{"compound": "tetragonal HgAl₂SnP₄", "space_group": "I4̄, #82", "system": "temperature: 300, grain: 50", "method": "Boltzmann equation in the hybrid HSE06", "direction-averaged lattice thermal conductivity κ_lat at 300 K from the HSE06 phonon BTE [W/m-K]": 9.48, "lattice thermal conductivity along the least conductive direction at 300 K (BTE, HSE06) [W/m-K]": 8.82, "lattice thermal conductivity anisotropy ratio κ_max/κ_min at 300 K (BTE, HSE06)": 1.11, "mean ratio of phonon linewidth to phonon frequency at 300 K from the Boltzmann equation with HSE06 force constants [%]": 0.70, "κC/(κP + κC) at 300 K (phonon BTE, HSE06) [%]": 0.60, "HSE06 mean lattice thermal conductivity κ_lat at 300 K including boundary scattering in 50 nm grains [W/m-K]": 2.6}